1. Rb2PdCl4 (space group No. 123), lattice fixed to that of K2PdCl4: LAK (remark: doubtful) directional harmonic mean hole mass ⟨1/m_h*⟩⁻¹ 2.551 m_0
2. NaAlI4 (space group No. 82): HSE06 (remark: doubtful) directional harmonic mean hole mass ⟨1/m_h*⟩⁻¹ 2.210 m_0
3. Mg2AgInS4 (space group No. 121): r²SCAN directional harmonic mean hole mass ⟨1/m_h*⟩⁻¹ 0.639 m_0
4. Ba3SrH4N4 (space group No. 44): TASK directional harmonic mean hole mass ⟨1/m_h*⟩⁻¹ 0.911 m_0
5. RbBa2TaO5 (space group No. 71): r2SCAN+D3(BJ) (remark: doubtful) directional harmonic mean hole mass ⟨1/m_h*⟩⁻¹ 3.195 m_0
6. RbLi2As (space group R-3m): PBEsol directional harmonic mean hole mass ⟨1/m_h*⟩⁻¹ 0.292 m_0, polycrystalline shear modulus in the Voigt-Reuss-Hill approximation 14.52 GPa, Young's modulus E in the Hill approximation 35.32 GPa, elastic stiffness c11 71.33 GPa, elastic stiffness c12 10.41 GPa
7. Cs2TeF4Br2 (space group No. 139): HSE06 (remark: doubtful) directional harmonic mean hole mass ⟨1/m_h*⟩⁻¹ 1.180 m_0
8. KNa2PO4 (space group No. 121): HLE17 (remark: doubtful) directional harmonic mean hole mass ⟨1/m_h*⟩⁻¹ 5.656 m_0
9. BaSr4N2Se2 (space group C2/m): r²SCAN directional harmonic mean hole mass ⟨1/m_h*⟩⁻¹ 1.433 m_0
10. CaAuO2 (space group No. 12): LMBJ directional harmonic mean hole mass ⟨1/m_h*⟩⁻¹ 0.775 m_0
11. MgTl2SiS4 (space group No. 121): PBEsol directional harmonic mean hole mass ⟨1/m_h*⟩⁻¹ 0.613 m_0, polycrystalline shear modulus in the Voigt-Reuss-Hill approximation 10.04 GPa, Young's modulus E in the Hill approximation 27.48 GPa, elastic stiffness c11 55.43 GPa, elastic stiffness c12 19.04 GPa
12. NaAlSnTe3Se (space group No. 1): AM05 directional harmonic mean hole mass ⟨1/m_h*⟩⁻¹ 1.094 m_0, NaAlSnSe4–NaAlSnTe4 mixing energy (I-4 endmembers as reference) 1.218 meV atom⁻¹
13. CaTa2O6 (space group No. 162): LDA directional harmonic mean hole mass ⟨1/m_h*⟩⁻¹ 2.043 m_0, polycrystalline shear modulus in the Voigt-Reuss-Hill approximation 57.54 GPa, Young's modulus E in the Hill approximation 149.4 GPa, elastic stiffness c11 293.3 GPa, elastic stiffness c12 151.3 GPa
14. LiBaSrCuO4 (space group No. 47): r2SCAN+rVV10 directional harmonic mean hole mass ⟨1/m_h*⟩⁻¹ 1.082 m_0, LiSr2CuO4–LiBa2CuO4 mixing energy (P4/mmm endmembers as reference) 14.22 meV atom⁻¹
15. Li2YLuSeS3 (space group Pm): r²SCAN directional harmonic mean hole mass ⟨1/m_h*⟩⁻¹ 0.911 m_0
16. Cu2ZrS3 (space group No. 12): r2SCAN+D3(BJ) (remark: doubtful) directional harmonic mean hole mass ⟨1/m_h*⟩⁻¹ 1.028 m_0
17. Cd2MnI6 (space group P-31m): rVV10 (remark: doubtful) directional harmonic mean hole mass ⟨1/m_h*⟩⁻¹ 0.759 m_0
18. Cu2MnSiSe2Te2 (space group No. 42): HISS directional harmonic mean hole mass ⟨1/m_h*⟩⁻¹ 0.332 m_0, highest spin moment of any atom 4.628 Bohr magnetons
19. Ba4SrTe5 (space group No. 166): r2SCAN+D4 directional harmonic mean hole mass ⟨1/m_h*⟩⁻¹ 0.420 m_0
20. Pb4GeSe3Te2 (space group R3m): r²SCAN directional harmonic mean hole mass ⟨1/m_h*⟩⁻¹ 0.123 m_0
21. Gd2Si2O7 (space group No. 12): r²SCAN (remark: doubtful) directional harmonic mean hole mass ⟨1/m_h*⟩⁻¹ 2.325 m_0
22. Ga3AlSb2As2 (space group Amm2): r²SCAN directional harmonic mean hole mass ⟨1/m_h*⟩⁻¹ 0.094 m_0, frequency of the highest optical mode at Γ in the computed cell 345.7 cm^-1, Ga3AlSb4–Ga3AlAs4 mixing energy (Amm2 endmembers as reference) 36.56 meV atom⁻¹
23. Sc3GaAlN5 (space group I4mm): r²SCAN directional harmonic mean hole mass ⟨1/m_h*⟩⁻¹ 0.348 m_0
24. CsRhTe2 (space group No. 166): r²SCAN directional harmonic mean hole mass ⟨1/m_h*⟩⁻¹ 0.758 m_0